Calculated properties

With rev-vdW-DF2//r2SCAN+rVV10, we obtain for the reaction O-H* + Sn(iPr)(NMe2)3 → O-Sn(iPr)(NMe2)2* + HNMe2 (first ligand exchange) on hydroxylated α-cristobalite SiO2(101) (single silanols, 4.9 OH/nm²) (1.63 nm² surface cell) (remark: r2SCAN+rVV10 missed its lab check on barriers; no saddle was found; other bonds change too; the barrier from the intact adsorbed state is unknown) an overall energy barrier including desorption (largest rise from any state to a subsequent one) of 0.57 eV.
With r2SCAN+rVV10, we obtain for the reaction O-H* + Cu(dmap)2 → O-Cu(dmap)* + Hdmap (first ligand exchange; dmap = 1-dimethylamino-2-propoxo) on monoclinic HfO2(-111) with hydroxyl coverages of 2.3 OH/nm² (terminal) and 2.3 OH/nm² (bridging) (surface cell area 1.31 nm²) (remark: this method missed its lab check on barriers; the path ends above the lowest product, and the step's own rise may be far lower) an overall energy barrier including desorption (largest rise from any state to a later one) of 2.15 eV.
With RPBE on rescaled rev-vdW-DF2 geometries, we obtain for oxygen outdiffusion at the copper (111) surface (O coverage 5.9 nm⁻² (3 per cell), least strongly bound atom, lowest-energy site at depth 2.15–4.3 Å → lowest-energy subsurface site at depth ≤ 2.15 Å, others stay on the surface) (remark: not checked against measurements; metastable, as a structure with another adatom moved lies lower; a lower minimum on the inner side makes the barrier from there higher; the saddle leads to a state with another adatom moved) an E_a (overall, without ZPE) of 0.30 eV.
Calculations on the reaction O-H* + ZrCp(NMe2)3 → O-Zr(C5H5)(NMe2)2* + HNMe2 (first ligand exchange) on hydroxylated hexagonal La2O3(0001), with 10.0 OH per nm² (1.20 nm² cell) with HSE06-D3(BJ)//r2SCAN+rVV10 (remark: r2SCAN+rVV10 missed its lab check on barriers; the path ends above the lowest product, and the step's own rise may be far lower) yield an overall energy barrier including desorption (largest rise from any state to a later one) of 0.58 eV.
With rev-vdW-DF2, we obtain for Cl penetration into Ru(0001) (chlorine at 1.7 atoms/nm², surface-to-subsurface, from the lowest-energy surface site to the lowest-energy site 2.15–4.3 Å deep) (remark: not checked against measurements; the saddle leads to a state with a displaced host atom) an E_a (overall, without ZPE) of 9.11 eV.
With ωB97M-V//r2SCAN+rVV10, we obtain for the ligand transfer F* + SiI(CH3)3 → I* + SiF(CH3)3, which hands I to a top Zn atom (originally bonded to 4 F and 1 O) on F-terminated wurtzite ZnO(10-10) with 11.9 F/nm² (surface unit cell of 1.34 nm²) (remark: r2SCAN+rVV10 missed its lab check on barriers; a higher saddle may lie on the way; a more strongly bound state lies off this path; the surface is metastable, as it has a lower form) an overall barrier including desorption (largest rise from any state to a later one) of 0.59 eV.
With HSE06-D3(BJ)//r2SCAN+rVV10, we obtain for the ligand transfer F* + Al(CH3)3 → CH3* + AlF(CH3)2, which hands CH3 to a top Al atom (originally bonded to 5 F) on α-AlF3(11-20) (surface unit cell of 1.39 nm²) (remark: r2SCAN+rVV10 missed its lab check on barriers; a higher saddle may lie on the way; a more strongly bound state lies off this path) an overall barrier including desorption (largest rise from any state to a later one) of 1.77 eV.
Calculations on inward migration of P at the NbSi2(10-12) surface with Si termination (starting at the energetically preferred surface site and ending at the preferred site in the first 2.15 Å below the surface, 1.0 P atoms/nm²) with r2SCAN+rVV10 on rescaled rev-vdW-DF2 geometries (remark: not checked against measurements; the saddle leads to a state with a displaced host atom) yield an E_a (overall, without ZPE) of 3.81 eV.
Calculations on the etch step *PH2 + *PH → *P + PH3(g) (PH3 forming from PH2 and a neighbouring PH; once the site has reacted with 3 HF) on adsorbate-free InP(110) (surface unit cell of 1.47 nm²) with ωB97M-V//r2SCAN+rVV10 (remark: not checked against measurements; a better way to the gas may need less; a higher saddle may lie on the way; the initial surface may have a lower form; the reference surface relaxed to a lower form; the saddle covers only a later part of the step) yield an overall barrier including desorption (largest rise from any state to a later one) of 2.12 eV.
With RPBE on rescaled rev-vdW-DF2 geometries, we obtain for N out-diffusion at Al-terminated Al3Ti(110) (N coverage 5.7 nm⁻² (4 per cell), least strongly bound atom, lowest-energy site at depth 2.15–5 Å → lowest-energy subsurface site at depth ≤ 2.15 Å, others stay on the surface) (remark: not checked against measurements; a lower route may have been missed) an E_a (overall, without ZPE) of 0.83 eV.
Calculations on the ligand transfer F* + Zn(CH3)2 → CH3* + ZnF(CH3), which hands CH3 to a top Al atom (originally bonded to 2 O and 2 F) on F-terminated α-Al2O3(0001) (10.2 F/nm²) (surface unit cell of 1.37 nm²) with RPBE//r2SCAN+rVV10 (remark: r2SCAN+rVV10 missed its lab check on barriers; a more strongly bound state lies off this path; the starting site has a lower form) yield an overall barrier including desorption (largest rise from any state to a later one) of 0.54 eV.
Calculations on inward diffusion of N at the Al-terminated NiAl(100) surface (the most weakly bound atom of an adsorbed layer of 10.6 N atoms/nm² (7 per cell), with the others left on the surface, from its most stable site on the surface to that up to 2.15 Å deep) with BEEF-vdW on rescaled rev-vdW-DF2 geometries (remark: not checked against measurements) yield an E_a (overall, without ZPE) of 6.00 eV.
Calculations on inward diffusion of S at the Al/Co-terminated CoAl(110) surface (1.5 S atoms/nm², from its most stable site on the surface to that 2.15 to 4.3 Å deep) with BEEF-vdW on rescaled rev-vdW-DF2 geometries (remark: not checked against measurements; the saddle leads to a state with a displaced host atom) yield an E_a (overall, without ZPE) of 7.77 eV.
Calculations on inward diffusion of N at the Si-terminated C49-TiSi2(021) surface (axes a < c < b, 1.2 N atoms/nm², from its most stable site up to 2.37 Å deep to that 2.37 to 4.73 Å deep) with rev-vdW-DF2 (remark: not checked against measurements; the real surface would probably be partly covered by its own adatoms) yield an E_a (overall, without ZPE) of 1.54 eV, a ZPE correction to the activation energy of -0.02 eV and an attempt frequency ν_0 (T = 300 °C) of 7.6e+12 s⁻¹.
With BEEF-vdW on rescaled rev-vdW-DF2 geometries, we obtain for H migration toward the interior of Ti5Si3 at its Si/Ti-terminated (0001) facet (starting at the energetically preferred surface site and ending at the preferred site in the first 2.15 Å below the surface, 2.1 H atoms/nm²) (remark: not checked against measurements) an E_a (overall, without ZPE) of 0.85 eV.